Simulation summary

According to r2SCAN+D4, the (100) surface of Cu3InSe4 in I-42m (11.2 Å film) has a workfunction of 5.18 eV.
According to DFT-PBEsol, the (001) surface of intermetallic LaPd4Sn2 in P4_2/mnm (10.6 Å thin film) has a γ_surf of 1.42 J/m^2.
At the r2SCAN+rVV10 level, neutral V_Y (site 1 of 2) in Y6As5S in C2/m (cell size N_atoms = 36) shows an electronic density of states near the Fermi level (within about 0.4 eV) of 0.132 states/eV per atom.
At the DFT-r2SCAN level, neutral V_Al in strontium aluminum silicide SrAlSi2 in P-3m1 (cell size N_atoms = 32) shows an electronic density of states near the Fermi level (within about 0.4 eV) of 0.281 states/eV per atom.
At the DFT-HSE06 level, the (110) surface of intermetallic Sc4CoNi3 in P4/mmm (4.4 Å thin film) shows a computed band-gap energy of 0.00 eV.
According to DFT-PBEsol, the (101) surface of intermetallic NiAuIn4 in P4/mmm (14.6 Å thin film) has an electronic density of states near the Fermi level (within about 0.2 eV) of 0.444 states/eV per atom.
At the DFT-r2SCAN level, Ga_In in intermetallic Ni3InSn2 in P6/mmm (on 1 of 6 sublattice sites) shows an electronic density of states near the Fermi level (within about 0.4 eV) of 0.413 states/eV per atom.
At the HSE12s level, the (100) surface of intermetallic Ti2Ni2Al in P4/mbm (6.7 Å thin film) shows an electronic density of states near the Fermi level (within about 0.2 eV) of 0.690 states/eV per atom.
According to PET-OMat-S (machine-learned potential), neutral Vac_V in intermetallic V3Ir4Al8 in Pm-3m (30-atom supercell, referenced to the pure elements) has a defect formation enthalpy ΔHf of 0.04 eV.
According to DFT-HSE06, Zr_Ta in KTaO3 (potassium metatantalate) in C2/m (on 1 of 6 sublattice sites) has an a of 10.81 angstrom, a cell length b of 3.861 angstrom, a lattice parameter c of 7.551 angstrom, a doped-site bond distance d_avg, averaged over the 6 nearest neighbours of 2.108 angstrom and a ΔV_atom/V_atom of 2.228 %.
At the DFT-HSE06 level, intermetallic ScPd2Ni in P4/mmm (remark: doubtful: it includes the strain energy of another functional's geometry) shows an enthalpy of formation of -0.80 eV/atom.
According to DFT (LDA), ordered SrPtAl0.5Ga1.5Si in C2 has a computed band-gap energy of 0.00 eV.
According to vdW-DF-cx, neutral V_Sb in rubidium silver antimonide Rb5AgSb2 in R-3m (cell size N_atoms = 32) has a computed HOMO-LUMO gap of 0.000 eV.
According to MACE-MPA-0 (machine-learned potential), Au_Pd (site 3 of 3) in intermetallic Pt3Pd5 in R-3m (on 1 of 20 sublattice sites) has a substitutional energy of 0.04 eV.
According to MS-B86bl, an isolated sheet of InAt3 in C2/m (2 layers thick) has an electron affinity χ of 4.28 eV.
According to OFR2, neutral Vac_O (site 1 of 6) in tantalum niobium vanadium oxide Ta2NbVO10 in Amm2 (cell size N_atoms = 28) has a net spin magnetic moment per cell of 2 μ_B and a highest spin moment of any atom of 0.866 μ_B.
According to DFT-PBEsol, intermetallic Sr3Mg2Al4 in C2/m has an a of 11.68 angstrom, a cell length b of 4.836 angstrom, a lattice parameter c of 9.354 angstrom, a ρ_calc of 2.826 g/cm³, a mean distance to the closest neighbouring atom of 2.964 angstrom and a cell angle beta (conventional cell) of 111.1 degrees.
At the mBEEF level, a neutral Nb-on-Co antisite in Sr2CoNbO6 in Fm-3m (40-atom cell, from the pure elements) (remark: doubtful: it includes the strain energy of another functional's geometry) shows a defect formation enthalpy ΔHf of -2.02 eV.
According to BLYP, Ga_Sn in a sheet of tin hafnium fluoride Sn2HfF8 (on 1 of 8 sublattice sites) has a net spin magnetic moment per cell of 1 μ_B and a highest spin moment of any atom of 0.653 μ_B.
According to DFT-HSE06, ZrAg4 in Immm has an electronic density of states near the Fermi level (within about 0.2 eV) of 0.373 states/eV per atom.
At the DFT-r2SCAN level, the (010) surface of BeHg5Te6 in Cm (6.7 Å film) shows a computed band-gap energy of 1.31 eV.
According to optB86b-vdW+U, the (100) surface of barium calcium zinc phosphide BaCaZnP2 in Cmc2_1 (8.3 Å thin film) (remark: doubtful: it includes the strain energy of another functional's geometry) has a γ_surf of 1.02 J/m^2.
At the MACE-MPA-0 (machine-learned potential) level, intermetallic RhNi4Cu15 in P4/mmm shows an enthalpy of formation of 0.02 eV/atom.
At the AM05 level, intermetallic Sc2Pt11AuIn2 in I4/mmm (remark: doubtful: it includes the strain energy of another functional's geometry) shows an enthalpy of formation of -0.68 eV/atom.